First-principles data

Cd₂Mg₂S₃Se [Cm, No. 8] by DFT-PBEsol => average Mg-site bond length (4 nearest neighbors) 2.493 Å
Mg₃ZnS₄ [Cm, No. 8] by DFT-PBEsol => average Mg-site bond length (4 nearest neighbors) 2.436 Å
Mg₅Zn₃S₄Se₄ [Cm, No. 8] by DFT-r2SCAN => average Mg-site bond length (4 nearest neighbors) 2.490 Å
HgMg₅Te₆ [Cm, No. 8] by DFT-r2SCAN => average Mg-site bond length (4 nearest neighbors) 2.796 Å
CdMgS₂ [Cm, No. 8] by DFT-PBEsol => average Mg-site bond length (4 nearest neighbors) 2.446 Å